First-principles data

r2SCAN with HSE06 band edges gives a TiOs contact to 3C-SiC(110) (remark: this method failed its lab check) a Schottky barrier Φn of 0.09 eV and a Schottky barrier Φp of 2.13 eV.

r2SCAN with hybrid band edges gives the 4H-SiC–amorphous La0.6Hf0.4O1.46N0.16 interface (remark: a learned potential made the glass; this method failed a lab check: barrier for electrons) a conduction band offset (barrier for electrons) of 0.317 eV.

r2SCAN+rVV10 with HSE06 band edges predicts that monolayer MoS2 in contact with TiTe2 (remark: this method failed a lab check: a barrier's change between two contacts, against spectra) has a Schottky barrier Φn of 0.812 eV and a Schottky barrier Φp of 1.266 eV.

r2SCAN+rVV10 with HSE06 band edges predicts that Lu(10-10) deposited on RbLaO2(10-14) (remark: this method failed a lab check: a barrier's change between two metals on one substrate) has a Schottky barrier Φn of 0.72 eV and a Schottky barrier Φp of 4.03 eV.

r2SCAN with HSE06 band edges predicts that a TaB contact to β-Ga2O3(100) (remark: this method failed its lab check) has a Schottky barrier Φn of 0.30 eV and a Schottky barrier Φp of 3.88 eV.

r2SCAN with hybrid band edges gives the Ge–amorphous Sm0.8Si0.2O1.37N0.15 interface (remark: a learned potential made the glass; this method failed its lab check; 4f levels left out) a conduction band offset (barrier for electrons) of 2.37 eV and a valence band offset (barrier for holes) of 1.825 eV.

r2SCAN+rVV10 with HSE06 band edges gives P6/mmm LaGa2(0001) on Pnma GeSe(001) (remark: this method failed a lab check: a barrier's change between two metals on one substrate) a Schottky barrier Φn of 0.68 eV and a Schottky barrier Φp of 0.65 eV.

r2SCAN+rVV10 with HSE06 band edges predicts that Nb3Te(100) deposited on ZnP2(001) (remark: this method failed a lab check: a barrier's change between two metals on one substrate) has a Schottky barrier Φn of 0.99 eV and a Schottky barrier Φp of 1.14 eV.

r2SCAN with HSE06 band edges gives ZrRuSi on SiGe(001) (remark: this method failed its lab check) a Schottky barrier Φn of 0.24 eV and a Schottky barrier Φp of 0.79 eV.

r2SCAN with HSE06 band edges gives LaPt2 on GaN(000-1) (remark: this method failed its lab check) a Schottky barrier Φn of 2.14 eV and a Schottky barrier Φp of 1.01 eV.

r2SCAN with HSE06 band edges predicts that a TaPt3 contact to InAs(001) (remark: this method failed its lab check) has a Schottky barrier Φn of -0.29 eV and a Schottky barrier Φp of 0.54 eV.

r2SCAN with HSE06 band edges predicts that a ScAg contact to Ge(001) (remark: this method failed its lab check) has a Schottky barrier Φn of 0.25 eV and a Schottky barrier Φp of 0.41 eV.

r2SCAN+rVV10 with HSE06 band edges predicts that monolayer MoSSe (Se side down) in contact with Al(110) (remark: this method failed a lab check: a barrier's change between two contacts, against spectra) has a Schottky barrier Φn of 0.562 eV and a Schottky barrier Φp of 1.386 eV.

r2SCAN with HSE06 band edges predicts that a TaPd2 contact to H-terminated diamond(001) (remark: this method failed its lab check) has a Schottky barrier Φn of 4.76 eV and a Schottky barrier Φp of 0.54 eV.

r2SCAN with HSE06 band edges predicts that an AuSb2 contact to AlGaSb2(001) (remark: this method failed its lab check) has a Schottky barrier Φn of 0.54 eV and a Schottky barrier Φp of 0.31 eV.

r2SCAN with HSE06 band edges gives a TiRu contact to AlN(0001) (remark: this method failed its lab check) a Schottky barrier Φn of 2.79 eV and a Schottky barrier Φp of 2.81 eV.

r2SCAN+rVV10 with HSE06 band edges predicts that TiSi2(010) (Cmcm) deposited on NdS2(100) (remark: this method failed a lab check: a barrier's change between two metals on one substrate; 4f levels left out) has a Schottky barrier Φn of -0.34 eV and a Schottky barrier Φp of 1.36 eV.

r2SCAN with HSE06 band edges predicts that an YAu contact to c-BN(001) (remark: this method failed its lab check) has a Schottky barrier Φn of 3.20 eV and a Schottky barrier Φp of 2.58 eV.

r2SCAN with HSE06 band edges gives a ReSi contact to Si(001), with segregated B (remark: this method failed its lab check) a Schottky barrier Φn of 0.72 eV and a Schottky barrier Φp of 0.39 eV.

r2SCAN+rVV10 with HSE06 band edges predicts that PrCd(100) deposited on tetragonal HfO2(001) (remark: this method failed a lab check: a barrier's change between two metals on one substrate; 4f levels left out) has a Schottky barrier Φn of 1.29 eV and a Schottky barrier Φp of 5.01 eV.

r2SCAN with HSE06 band edges predicts that a Sb contact to 3C-SiC(001) (remark: this method failed its lab check) has a Schottky barrier Φn of 0.37 eV and a Schottky barrier Φp of 1.85 eV.

r2SCAN+rVV10 with HSE06 band edges predicts that PtSn2(111) deposited on tetragonal PbTiO3(210) (remark: this method failed a lab check: a barrier's change between two metals on one substrate) has a Schottky barrier Φn of 0.58 eV and a Schottky barrier Φp of 2.27 eV.

r2SCAN+rVV10 with HSE06 band edges predicts that TaN(11-20) (P-6m2) deposited on monoclinic HfZrO4(102) [ferroelectric hafnia (210)] (remark: this method failed a lab check: a barrier's change between two metals on one substrate) has a Schottky barrier Φn of 1.24 eV and a Schottky barrier Φp of 4.48 eV.

r2SCAN+rVV10 with HSE06 band edges gives Fm-3m Ag(111) on I4/mmm Ca2ZnN2(001) (remark: this method failed a lab check: a barrier's change between two metals on one substrate) a Schottky barrier Φn of 1.16 eV and a Schottky barrier Φp of 0.44 eV.